According to HSE12s, a neutral missing Pt atom (VPt) (next to 3 Ag and 9 Pt) in Pt<sub>3</sub>Ag (No. 187) (36-atom supercell) has a density of states N(E) averaged over approximately E<sub>F</sub> ± 0.4 eV of 0.684 states/eV per atom.
According to r²SCAN, a neutral Rh vacancy in IrRh2CoO8 (Cmmm) (24-atom cell) (remark: doubtful) has a net magnetic moment of the simulation cell (spin only) of 4.086 μB.
According to WC, Ni<sub>3</sub>Cu<sub>5</sub> (No. 65) (remark: doubtful: the average over energy may be far from the value at the Fermi level itself, and can even change the other way) has a density of states N(E) averaged over approximately E<sub>F</sub> ± 0.4 eV of 1.109 states/eV per atom.
According to DFT-LDA, P substituting for Se (site 3 of 4) in a sheet of VPtSe4 (12.5% P) has a net magnetic moment of the simulation cell (spin only) of 0.933 μB and a largest atomic spin magnetic moment of 0.579 μB.
According to vdW-DF3-opt1, Bi<sub>2</sub>O<sub>2</sub>Se (bismuth oxyselenide) (No. 15) has a calculated E<sub>g</sub>^dir of 1.429 eV.
According to GGA-PBEsol, the (010) surface of Sr2HfPbO6 (P21/c) (11.8 Å film) has a calculated bandgap of 1.77 eV.
At the HSE level, BaLaPd<sub>2</sub>Sb<sub>2</sub> (No. 164) (remark: doubtful) shows a density of states N(E) averaged over approximately E<sub>F</sub> ± 0.4 eV of 0.292 states/eV per atom.
According to r²SCAN, NaSi<sub>6</sub> (No. 63) has a volume per atom of 19.0 Å³ per atom.